Cs5PuO6 (C2/m) by r2SCAN+U => net magnetization 0.041 T
InPt$_{2}$Mg$_{3}$La$_{3}$ (P$\bar{6}$2m, #189) by r2SCAN => 5s-projected electron count per In site in the occupied bands 1.4, mean energy of the filled indium 5s states measured from the Fermi level -5.94 eV, 5p-projected electron count per In site in the occupied bands 3.3, mean energy of the filled indium 5p states measured from the Fermi level -1.90 eV